{"formula": "ordered Rb0.5Na0.5TlCl2", "sg": "P2/m", "xc": "r2SCAN+rVV10", "electron density of states mass [m_e]": 0.86, "effective density of conduction states at 300 K [per cm³]": 2e+19, "distance to the next conduction band [eV]": 0.61, "hole mass [m_e]": 2.1, "hole density of states mass [m_e]": 3.3, "effective density of valence states at 300 K [per cm³]": 1.5e+20}
{"formula": "ilmenite CdSnO3", "sg": "R-3", "xc": "r²SCAN", "electron density of states mass [m_e]": 0.21, "effective density of conduction states at 300 K [per cm³]": 2.4e+18, "distance to the next conduction band [eV]": 4.47, "hole mass [m_e]": 3.8, "hole density of states mass [m_e]": 15, "effective density of valence states at 300 K [per cm³]": 1.4e+21}
{"formula": "Ag1 C1 F3 O3 S1", "sg": "R-3", "xc": "r2SCAN+rVV10", "electron density of states mass [m_e]": 1.8, "effective density of conduction states at 300 K [per cm³]": 5.8e+19, "distance to the next conduction band [eV]": 2.89, "hole mass [m_e]": 2.9, "hole density of states mass [m_e]": 6.0, "effective density of valence states at 300 K [per cm³]": 3.7e+20}
{"formula": "Ca3 Ge3 Mo2 O12", "sg": "Ia-3d", "xc": "r2SCAN+U", "electron density of states mass [m_e]": 0.48, "effective density of conduction states at 300 K [per cm³]": 8.3e+18, "distance to the next conduction band of its spin [eV]": 0.96, "hole mass [m_e]": 5.3, "hole density of states mass [m_e]": 7.5, "effective density of valence states at 300 K [per cm³]": 5.1e+20}
{"formula": "Ba2 Mn1 O6 Ta1", "sg": "I4/mmm", "xc": "r2SCAN+U", "electron density of states mass [m_e]": 2.2, "effective density of conduction states at 300 K [per cm³]": 8.2e+19, "distance to the next conduction band of its spin [eV]": 1.56, "hole mass [m_e]": 0.77, "hole density of states mass [m_e]": 1.9, "effective density of valence states at 300 K [per cm³]": 6.4e+19}
{"formula": "Na3 Pa1 S6 Sn2", "sg": "C2/m", "xc": "r²SCAN", "electron density of states mass [m_e]": 19, "effective density of conduction states at 300 K [per cm³]": 2e+21, "distance to the next conduction band [eV]": 0.09, "hole mass [m_e]": 0.81, "hole density of states mass [m_e]": 3.1, "effective density of valence states at 300 K [per cm³]": 1.3e+20}
{"formula": "Ba1 F12 Fe3 Tl2", "sg": "C2/m", "xc": "r2SCAN+U", "electron density of states mass [m_e]": 12, "effective density of conduction states at 300 K [per cm³]": 1.1e+21, "distance to the next conduction band of its spin [eV]": 0.06, "distance to the conduction bottom of the other spin [eV]": 0.09, "hole mass [m_e]": 28, "hole density of states mass [m_e]": 13}
{"formula": "ordered Na0.5Li0.5SrH3", "sg": "Fm-3m", "xc": "r²SCAN", "electron density of states mass [m_e]": 0.88, "effective density of conduction states at 300 K [per cm³]": 2.1e+19, "distance to the next conduction band [eV]": 1.05, "hole mass [m_e]": 0.53, "hole density of states mass [m_e]": 1.1, "effective density of valence states at 300 K [per cm³]": 2.9e+19}
{"formula": "Cr3Cl5F", "sg": "Cmmm", "xc": "r2SCAN+U+rVV10", "electron density of states mass [m_e]": 13, "effective density of conduction states at 300 K [per cm³]": 1.2e+21, "distance to the next conduction band of its spin [eV]": 0.00, "hole mass [m_e]": 12, "hole density of states mass [m_e]": 12, "effective density of valence states at 300 K [per cm³]": 1e+21}
{"formula": "Cl9 Cr2 Cs3 Sn1", "sg": "C2", "xc": "r2SCAN+U+rVV10", "electron density of states mass [m_e]": 1.3, "effective density of conduction states at 300 K [per cm³]": 3.5e+19, "distance to the next conduction band of its spin [eV]": 0.97, "distance to the conduction bottom of the other spin [eV]": 1.93, "hole mass [m_e]": 0.96, "hole density of states mass [m_e]": 0.60}
{"formula": "C16H12NiO12", "sg": "P-1", "xc": "r2SCAN+rVV10", "electron density of states mass [m_e]": 3.2, "effective density of conduction states at 300 K [per cm³]": 1.5e+20, "distance to the next conduction band of its spin [eV]": 0.85, "distance to the conduction bottom of the other spin [eV]": 0.00, "hole density of states mass [m_e]": 12, "effective density of valence states at 300 K [per cm³]": 1.1e+21}
{"formula": "C4H12Br4CuN2", "sg": "C2/c", "xc": "r2SCAN+rVV10", "electron density of states mass [m_e]": 21, "effective density of conduction states at 300 K [per cm³]": 2.4e+21, "distance to the next conduction band of its spin [eV]": 3.72, "hole mass [m_e]": 7.8, "hole density of states mass [m_e]": 9.6, "effective density of valence states at 300 K [per cm³]": 7.4e+20}